Calculated properties

tetragonal Sc2AgNaSe4 (P4/mmm); r2SCAN; formation enthalpy -1.38 eV/atom
monoclinic Ge2BiSb3Te8 (Pm); MACE-MPA-0 (machine-learned potential); formation enthalpy -0.03 eV/atom